DFT results

At the r²SCAN level, Si: the Si(001) surface with 1 Ge and 3 H added, structure e618a3 shows an energy difference ΔE with respect to the starting configuration of -0.32 eV.